Computed values

crystal & space group & theory & total magnetic moment per atom [μB/atom] \\
\hline
Gd$_4$O$_5$F$_2$ & R-3m, #166 & DFT (r2SCAN) & 0.0 \\
Lu-Pt-Zn compound LuPt$_2$Zn & Fm-3m, #225 & DFT (r2SCAN) & 0.0 \\
strontium lutetium gold telluride (SrLuAuTe$_3$) & Cmcm, #63 & r2SCAN+rVV10 & 0.0 \\
palladium platinum silicide (PdPtSi) & I-4m2, #119 & DFT-PBE & 0.0 \\